Computed values

Q: What does LDA give for monoclinic Cl1 Cs5 F4 [C2/m, #12] (shear strain of +3.38% between the [100] and [010] directions)?
A: The elastic strain energy is 2.337 meV atom⁻¹ and the τ is 0.847 GPa.

Q: What does Stillinger-Weber (force field) give for rhombohedral Se1 Te1 Zn2 [R3m, #160] ((0001) biaxial strain, ε∥ = +3%, ε⊥ = 0)?
A: The elastic strain energy is 23.71 meV atom⁻¹ and the average in-plane normal stress (+ tensile, − compressive) is 4.463 GPa.

Task: estimate the LDA result for orthorhombic As2 In5 Sb3 [Imm2, #44] ((001) biaxial strain, ε∥ = -4.5%, ε⊥ = 0).
Answer: elastic strain energy 50.30 meV atom⁻¹ and average in-plane normal stress (+ tensile, − compressive) -6.341 GPa

Q: What does PET-OMat-S+D3(BJ) (machine-learned potential) give for hexagonal zirconium disulfide [P63mc, #186] (uniaxial ε_[11-20] = +3%, ε⊥ = 0)?
A: The elastic strain energy is 7.872 meV atom⁻¹ and the stress along the uniaxial loading direction (positive for tension) is 3.686 GPa.

Q: What does PET-OMat-S (machine-learned potential) give for Ba2Ag5LaSe5S [Cm] (-0.5% biaxial strain in the (010) plane)?
A: The elastic strain energy is 0.334 meV atom⁻¹ and the average in-plane normal stress (+ tensile, − compressive) is -0.402 GPa.

Task: estimate the SCAN+rVV10 result for IrAsTe [Pmn21] (+1% biaxial strain in the (100) plane).
Answer: elastic strain energy 3.820 meV atom⁻¹ and average in-plane normal stress (+ tensile, − compressive) 3.047 GPa

Q: What does rVV10 give for Bi4SOSe2Cl4 [Cm] (+1.5% uniaxial strain along [001])?
A: The elastic strain energy is 0.144 meV atom⁻¹ and the stress along the uniaxial loading direction (positive for tension) is 0.125 GPa.

Q: What does PBEsol give for Cd3HgSb4As4 [R3m] (+3% biaxial strain in the (0001) plane) (remark: doubtful)?
A: The elastic strain energy is 10.71 meV atom⁻¹.

Q: What does r2SCAN give for Cd5Hg2S6Se [Imm2] (-2% uniaxial strain along [100])?
A: The elastic strain energy is 1.525 meV atom⁻¹ and the stress along the uniaxial loading direction (positive for tension) is -0.938 GPa.

Q: What does rev-vdW-DF2 give for tetragonal Ba1 F1 Se2 Y1 [P4/mmm, #123] (under biaxial strain of -2% in the (001) plane)?
A: The elastic strain energy is 10.76 meV atom⁻¹ and the average in-plane normal stress (+ tensile, − compressive) is -3.294 GPa.

Q: What does SevenNet-l3i5+D3(BJ) (machine-learned potential) give for orthorhombic silver(III) oxide [Fdd2, #43] (+1.5% uniaxial strain parallel to [001])?
A: The elastic strain energy is 0.379 meV atom⁻¹ and the stress along the uniaxial loading direction (positive for tension) is 0.578 GPa.

Task: estimate the PBEsol result for orthorhombic Ba1 Mg2 S2 Se1 [Immm, #71] (-1.5% uniaxial strain parallel to [001]).
Answer: elastic strain energy 1.473 meV atom⁻¹ and stress along the uniaxial loading direction (positive for tension) -1.345 GPa

Q: What does MACE-MPA-0 (machine-learned potential) give for monoclinic Cs2 Mo1 O2 S2 [C2/c, #15] (under biaxial strain of -1.2% in the (001) plane)?
A: The elastic strain energy is 0.638 meV atom⁻¹ and the average in-plane normal stress (+ tensile, − compressive) is -0.296 GPa.

Q: What does PET-OMat-S (machine-learned potential) give for tetragonal Cu1 Ge1 Ti2 [P4/mmm, #123] (under biaxial strain of -0.5% in the (001) plane)?
A: The elastic strain energy is 0.261 meV atom⁻¹ and the average in-plane normal stress (+ tensile, − compressive) is -0.570 GPa.

Q: What does mBEEF give for Cd2Fe3Si [R-3m] (+1.6% biaxial strain in the (0001) plane) (remark: doubtful)?
A: The elastic strain energy is 3.869 meV atom⁻¹.

Q: What does r2SCAN give for herzenbergite (tin monosulfide) (under biaxial strain of +1% in the (100) plane)?
A: The elastic strain energy is 1.067 meV atom⁻¹ and the average in-plane normal stress (+ tensile, − compressive) is 0.695 GPa.

Task: estimate the SevenNet-0 (machine-learned potential) result for hexagonal C1 F1 K1 O3 Sr1 [P-6m2, #187] ((0001) biaxial strain, ε∥ = -3%, ε⊥ = 0).
Answer: elastic strain energy 11.28 meV atom⁻¹ and average in-plane normal stress (+ tensile, − compressive) -3.967 GPa

Task: estimate the r2SCAN+rVV10 result for monoclinic Cs2 Pb2 Se4 Sr1 [C2/m, #12] (under biaxial strain of -1.5% in the (001) plane).
Answer: elastic strain energy 2.288 meV atom⁻¹ and average in-plane normal stress (+ tensile, − compressive) -0.698 GPa

Q: What does PBEsol give for rhombohedral Au1 In1 S2 [R-3m, #166] (+2% uniaxial strain parallel to [0001])?
A: The elastic strain energy is 5.504 meV atom⁻¹ and the stress along the uniaxial loading direction (positive for tension) is 3.830 GPa.

Task: estimate the r2SCAN result for rhombohedral As2 In5 N1 P2 [R3m, #160] (under biaxial strain of -0.8% in the (0001) plane).
Answer: elastic strain energy 1.357 meV atom⁻¹ and average in-plane normal stress (+ tensile, − compressive) -1.114 GPa

Q: What does MS0 give for wurtzite zinc telluride (shear strain of +2.4% between the [11-20] and [0001] directions)?
A: The elastic strain energy is 0.145 meV atom⁻¹ and the τ is 0.299 GPa.

Task: estimate the rigid-ion Morse (force field) result for orthorhombic O3 Sr2 Zn1 [Pnma, #62] (under biaxial strain of -1% in the (100) plane).
Answer: elastic strain energy 1.190 meV atom⁻¹ and average in-plane normal stress (+ tensile, − compressive) -1.310 GPa

Q: What does r2SCAN give for tetragonal Br4 I2 K2 Te1 [I4/m, #87] ((001) biaxial strain, ε∥ = +3%, ε⊥ = 0)?
A: The elastic strain energy is 3.924 meV atom⁻¹ and the average in-plane normal stress (+ tensile, − compressive) is 0.499 GPa.

Task: estimate the r2SCAN+SOC result for rhombohedral Ag2 Br6 Ge1 Sn1 [R3, #146] (-4.5% uniaxial strain parallel to [0001]).
Answer: elastic strain energy 1.995 meV atom⁻¹ and stress along the uniaxial loading direction (positive for tension) -0.435 GPa